Simulation summary

ScNiSn (Pnma), r2SCAN structure, axes b < a < c; HSE06 + Boltzmann transport with a constant mean free path (remark: the same calculation in r2SCAN missed its lab check; so anisotropic that a polycrystal's value can lie far from the mean); low-field ordinary Hall constant at 295 K for a field applied along the a direction (positive if hole-like) 5.75 ×10⁻¹⁰ m³/C; ordinary Hall coefficient R0 at 295 K in a weak field parallel to b (negative for electron-like carriers) 1.71 ×10⁻¹⁰ m³/C; low-field ordinary Hall coefficient RH at 295 K for B ∥ c 3.47 ×10⁻¹⁰ m³/C; low-field ordinary Hall constant at 295 K, averaged over field directions (positive if hole-like) 3.64 ×10⁻¹⁰ m³/C
fcc Ir (Fm-3m), r2SCAN structure; r2SCAN + Boltzmann transport with a constant mean free path (remark: this method missed its lab check; the mean Hall coefficient's sign depends on the scattering that is assumed; the bands' parts of the mean Hall coefficient nearly cancel, so unequal scattering could change even its sign); weak-field ordinary Hall coefficient at 295 K -0.111 ×10⁻¹⁰ m³/C
TlS (R-3m); r2SCAN + Boltzmann transport with electron-phonon scattering (remark: this method missed its lab check on Hall coefficients for a constant mean free path; without dispersion, so weakly bound layers or chains may lie too far apart; its Fermi surface is small, so slight doping could change this greatly; it has a gap, or nearly one, in some functional, so may be no metal; so anisotropic that a polycrystal's value can lie far from the mean); low-field ordinary Hall constant at 295 K for a field applied along the a direction (positive if hole-like) -544 ×10⁻¹⁰ m³/C; low-field ordinary Hall coefficient RH at 295 K for B ∥ c -698 ×10⁻¹⁰ m³/C; low-field ordinary Hall constant at 295 K, averaged over field directions (positive if hole-like) -595 ×10⁻¹⁰ m³/C; Hall mobility μH limited by electron-phonon scattering (T = 295 K, from orientationally averaged quantities) 200 cm² V⁻¹ s⁻¹
AlB2-type magnesium diboride, r2SCAN structure; r2SCAN + Boltzmann transport with a constant relaxation time (remark: this method missed its lab check on Hall coefficients for a constant mean free path); low-field ordinary Hall constant at 295 K for a field applied along the a direction (positive if hole-like) -0.696 ×10⁻¹⁰ m³/C; low-field ordinary Hall coefficient RH at 295 K for B ∥ c 2.26 ×10⁻¹⁰ m³/C; low-field ordinary Hall constant at 295 K, averaged over field directions (positive if hole-like) 0.288 ×10⁻¹⁰ m³/C
YIrGe (Pnma), r2SCAN structure, axes b < a < c; PBEsol + Boltzmann transport with a constant relaxation time (remark: the same calculation in r2SCAN missed its lab check on Hall coefficients for a constant mean free path; the mean Hall coefficient's sign depends on the scattering that is assumed); low-field ordinary Hall constant at 295 K for a field applied along the a direction (positive if hole-like) 4.00 ×10⁻¹⁰ m³/C; ordinary Hall coefficient R0 at 295 K in a weak field parallel to b (negative for electron-like carriers) 1.37 ×10⁻¹⁰ m³/C; low-field ordinary Hall coefficient RH at 295 K for B ∥ c -3.17 ×10⁻¹⁰ m³/C; low-field ordinary Hall constant at 295 K, averaged over field directions (positive if hole-like) 0.733 ×10⁻¹⁰ m³/C
Zr5InPb3 (P63/mcm), r2SCAN structure; HSE06 + Boltzmann transport with a constant mean free path (remark: the same calculation in r2SCAN missed its lab check; so anisotropic that a polycrystal's value can lie far from the mean); low-field ordinary Hall constant at 295 K for a field applied along the a direction (positive if hole-like) -1.89 ×10⁻¹⁰ m³/C; low-field ordinary Hall coefficient RH at 295 K for B ∥ c -9.47 ×10⁻¹⁰ m³/C; low-field ordinary Hall constant at 295 K, averaged over field directions (positive if hole-like) -4.42 ×10⁻¹⁰ m³/C
SrPd2Si2 (I4/mmm), r2SCAN structure; HSE06 + Boltzmann transport with a constant relaxation time (remark: the same calculation in r2SCAN missed its lab check on Hall coefficients for a constant mean free path; a component's sign depends on the scattering that is assumed); low-field ordinary Hall constant at 295 K for a field applied along the a direction (positive if hole-like) 0.979 ×10⁻¹⁰ m³/C; low-field ordinary Hall coefficient RH at 295 K for B ∥ c -0.339 ×10⁻¹⁰ m³/C; low-field ordinary Hall constant at 295 K, averaged over field directions (positive if hole-like) 0.540 ×10⁻¹⁰ m³/C
body-centered cubic vanadium, r2SCAN structure; r2SCAN + Boltzmann transport with a constant relaxation time (remark: this method missed its lab check on Hall coefficients for a constant mean free path); weak-field ordinary Hall coefficient at 295 K 0.726 ×10⁻¹⁰ m³/C